{"compound": "CaHfIrO₆", "space_group": "P3̄1c", "method": "r2SCAN meta-GGA", "m_e* (∥ ab) [m₀]": 3.2, "electron effective mass along the c axis [m₀]": 7.0}
{"compound": "C₅H₂Cl₃N", "space_group": "P2₁/c", "method": "r2SCAN+rVV10", "effective mass of electrons at an angle of 4° to the normal of the ab plane [m₀]": 1.4, "m_e* (4° from [100]) [m₀]": 5.4, "conduction-band effective mass along b [m₀]": 23}
{"compound": "FrTbO₂", "space_group": "P6₃/mmc", "method": "r2SCAN meta-GGA", "m_e* (∥ ab) [m₀]": 0.35, "electron effective mass along the c axis [m₀]": 0.75}
{"compound": "Cs₂KZrF₆", "space_group": "R3̄", "method": "r2SCAN meta-GGA", "m_e* (∥ ab) [m₀]": 1.5, "electron effective mass along the c axis [m₀]": 2.1}
{"compound": "BaYBO₄", "space_group": "P2₁/m", "method": "r2SCAN meta-GGA", "electron effective mass in a direction tilted 6 degrees from the c axis [m₀]": 0.84, "conduction-band effective mass along b [m₀]": 0.85, "effective electron mass at 6° to the a* axis [m₀]": 3.9}
{"compound": "Fe(OH)Cl", "space_group": "P2₁/c", "method": "r2SCAN+U+rVV10", "electron effective mass in a direction tilted 3 degrees from the c axis [m₀]": 15, "conduction-band effective mass along b [m₀]": 22}
{"compound": "Cs3Nb2Br9", "space_group": "P63/mmc", "method": "r2SCAN+rVV10", "m_e* (∥ ab) [m₀]": 39, "electron effective mass along the c axis [m₀]": 18}
{"compound": "Eu₃Ir₂H₁₂", "space_group": "P3̄m1", "method": "r2SCAN meta-GGA", "m_e* (∥ ab) [m₀]": 0.87, "electron effective mass along the c axis [m₀]": 1.6}
{"compound": "BaBi₂Se₄", "space_group": "Cmcm", "method": "r2SCAN+rVV10", "electron mass parallel to the a-axis [m₀]": 0.13, "conduction-band effective mass along b [m₀]": 0.28, "electron effective mass along the c axis [m₀]": 0.70}
{"compound": "C12H14N2O2", "space_group": "P-1", "method": "r2SCAN+rVV10", "electron effective mass in a direction tilted 13 degrees from the c axis [m₀]": 6.0, "conduction-band effective mass at 21° from [011̄] [m₀]": 21, "effective electron mass at 7° to the a* axis [m₀]": 49}
{"compound": "LiBaMnS₃", "space_group": "P2₁/m", "method": "r2SCAN meta-GGA", "conduction-band effective mass along b [m₀]": 0.39, "electron effective mass in a direction tilted 2 degrees from the c axis [m₀]": 5.2, "effective electron mass at 2° to the a* axis [m₀]": 17}
{"compound": "CsK₂TiBr₆", "space_group": "P1", "method": "r2SCAN+U+rVV10", "electron effective mass along the c axis [m₀]": 19, "electron effective mass at 19° from the normal to the ac plane [m₀]": 34}